Computed values

the Boltzmann equation for a metal (on r2SCAN's electron-phonon coupling, with PBEsol's spin-orbit correction) predicts that Zr₆CoSb₂ (P6̄2m) has an electron λ_mfp (300 K, r2SCAN, any SOC correction applied) of 3.3 nm, a r2SCAN electron-phonon resistivity at room temperature, SOC-corrected where applicable of 58.80 micro-ohm cm, a r2SCAN square-wire resistivity ρ (w = 8 nm, T = 300 K, any SOC correction included) of 31.2 micro-ohm cm, a Drude scattering time τ at room temperature of 8.18 fs, a r2SCAN electrical resistivity anisotropy ratio (max/min, including any SOC correction) of 5.10 and a phonon-limited resistivity at room temperature along the most conductive direction (r2SCAN, with any spin-orbit correction) of 27.28 micro-ohm cm.
r2SCAN gives corundum-type Mg₄Ta₂O₉ a r2SCAN Boltzmann-transport lattice thermal conductivity κ_l along the best-conducting direction at room temperature of 8.50 W/m-K.
r2SCAN+rVV10 predicts that Li5Sn2 (R-3m) has a shear modulus G of 27 GPa and a Young's modulus E of 63 GPa.
r2SCAN predicts that Sr3LaNb3O12 (R3) has a shear modulus G of 63 GPa and a Young's modulus E of 162 GPa.
r2SCAN gives Ba₃Ir₂O₉ (R3̄c) (temperature: 100, grain: 150) (remark: without scattering by spins) a r2SCAN Boltzmann-transport lattice thermal conductivity κ_l along the best-conducting direction at 100 K of 6.45 W/m-K, an isotopically pure average lattice thermal conductivity at 100 K (r2SCAN, BTE) of 6.26 W/m-K, an a-axis lattice thermal conductivity at 100 K (r2SCAN, phonon BTE) of 6.45 W/m-K, a lattice contribution to the thermal conductivity along b at 100 K (Boltzmann transport, r2SCAN meta-GGA) of 6.45 W/m-K and a κ_L,c(100 K) from DFT (r2SCAN) + phonon BTE of 5.74 W/m-K.
r2SCAN gives NiAs-type PtSn a bulk modulus K of 146 GPa.
r2SCAN predicts that Tc₂Si (Pnma) has a D_calc of 9.16 g/cm3, an energy relative to competing phases of 189 meV per atom, a cohesive energy E_c of 5.97 eV per atom and a total DOS at the Fermi energy of 0.89 per eV per atom.
r2SCAN gives Sc₃Cu₄Ge₄ (Immm) a λ_ep⟨(ħω)²⟩ with the r²SCAN functional of 72 meV² and an α²F-weighted log-average phonon energy from r2SCAN of 16.2 meV.
r2SCAN gives Th₂C (R3̄m) a formation enthalpy of -0.3 eV per atom.
G₀W₀@r2SCAN predicts that SrZn2Sb2 (P-3m1) has a G0W0 electron lifetime at 2 eV of 31.2 fs, a G₀W₀ IMFP for 2 eV electrons of 17.3 nm, a G₀W₀ IMFP for 5 eV electrons of 3.0 nm, a quasihole lifetime at 2 eV from one-shot GW of 19.0 fs and a hot-hole inelastic mean free path λ_h at 2 eV from one-shot GW of 9.3 nm.
HSE06 predicts that CsGdS₄ (P4/nbm) has a calculated direct gap E_g^dir of 2.33 eV.
phonons at Γ and the response to a field (r2SCAN) gives WFeSi (F4̄3m) a static permittivity entered in the AMSET transport calculation of 44.2 and an effective polar phonon frequency in energy units of 50 meV.